Computed values

We ran r2SCAN meta-GGA on the chlorine-rhenium pair (Cl(S)–Re(Mo)) in 2H-MoS₂ (2H polytype, at the measured lattice, charge 0, atom: Mo with 5 S at 2.39 to 2.41 Å and 1 Cl at 2.49 Å, 2.5 Å from the defect) and found that its Bader charge of Mo (ground state) is 1.26 e and its change in the Bader charge of Mo (from the perfect crystal) is 0.02 e.